DFT results

ordered In₀.₃₇₅Ga₀.₆₂₅As in Fmm2, Ge substitutional on As (next to 4 Ga), 1 in every 16 substituted; r2SCAN+D3(BJ)-ATM+SOC (remark: doubtful: it includes the strain energy of another functional's geometry); substitution energy 1.33 eV
CoSnTi in Pnma, Zn substitutional on Sn, 1 in every 8 substituted; r²SCAN; substitution energy 0.89 eV
SnGe2Si4 in P1, Tl substituting for Sn (next to 1 Ge, 1 Si and 2 Sn), 1 in 4; HSE; substitution energy 0.46 eV
InLaNi₂ in Pmma, Mg substitutional on In, 1 in every 8 substituted; HSE; substitution energy 0.56 eV